Calculated properties

Ge3≡Ge• dangling bond near the GeO2/Ge(001) interface, 1.5 Å into the Ge from interface 2, total charge 0, reaction: Ge• + H2O → Ge-OH + H / HISS (remark: one path at one site in one model; the end is hardly a minimum; not checked against measurements) / EFS − E(DB⁰) − E(H2O, gas) 1.62 eV